1. LaTi on amorphous Al2O3: r2SCAN with HSE06 band edges (remark: a learned potential made the glass; doubtful) Schottky barrier to the valence band 5.03 eV
2. NiSc on amorphous SiO2: r2SCAN with HSE06 band edges (remark: a learned potential made the glass; doubtful) Schottky barrier to the valence band 5.88 eV